interstitial N₂ in a-InGaZnO₄; HSE06 (relaxed in HSE06) (remark: a learned potential made the glass; not checked against measurements; a lower hop is often missed; one hop doesn't show how mobile it is); N₂ migration barrier standard deviation (lowest single hop per site, over sites next to voids, defect charge 0) 0.89 eV
interstitial N₂ in an amorphous In–Ga–Zn oxide with atomic ratio In:Ga:Zn = 1:3:2; r2SCAN (remark: a learned potential made the glass; not checked against measurements; a lower hop is often missed; one hop doesn't show how mobile it is); N₂ migration barrier standard deviation (lowest single hop per site, over sites next to voids, defect charge 0) 0.90 eV
interstitial H₂ in a-In₂O₃; HSE06 (remark: a learned potential made the glass; not checked against measurements); H₂ migration barrier standard deviation (lowest single hop per site, over sites next to voids, defect charge 0) 0.33 eV